Calculated properties

* K₂CdSnO₄ (space group I-4, tetragonal): LDA volume 17 Å3/atom